an adlayer of OH on Al-terminated D023-ZrAl3(110), 1.47 nm² cell | rev-vdW-DF2 (remark: the surface itself rearranges) | work function (10.2 per nm²) 2.61 eV | mean Bader charge per adsorbate (10.2 per nm²) -0.93 e | work function (12.2 per nm²) 2.67 eV | mean Bader charge per adsorbate (12.2 per nm²) -0.91 e | work function (14.3 per nm²) 2.61 eV | mean Bader charge per adsorbate (14.3 per nm²) -0.89 e
an adlayer of Cp on Al/Cu-terminated θ-CuAl2(101), 1.41 nm² cell | rev-vdW-DF2 | work function (2.8 per nm²) 4.03 eV | mean Bader charge per adsorbate (2.8 per nm²) -0.66 e | work function (3.6 per nm²) 4.09 eV | mean Bader charge per adsorbate (3.6 per nm²) -0.65 e | work function (4.3 per nm²) 4.34 eV | mean Bader charge per adsorbate (4.3 per nm²) -0.68 e
adlayer of Me-amd on Al/Cu-terminated η2-CuAl(001) (axes b < c < a), 1.48 nm² cell, Me-amd: N,N'-dimethylacetamidinate | rev-vdW-DF2 | work function (0.7 per nm²) 3.32 eV | mean Bader charge per adsorbate (0.7 per nm²) -0.94 e | work function (1.4 per nm²) 2.82 eV | mean Bader charge per adsorbate (1.4 per nm²) -0.96 e | work function (2.0 per nm²) 2.44 eV | mean Bader charge per adsorbate (2.0 per nm²) -0.98 e
an adlayer of CH3C on Al-terminated NiAl(100), 1.0 nm² cell | rev-vdW-DF2 (remark: a forced packing, past saturation) | work function (12.1 per nm²) 3.43 eV | mean Bader charge per adsorbate (12.1 per nm²) -1.82 e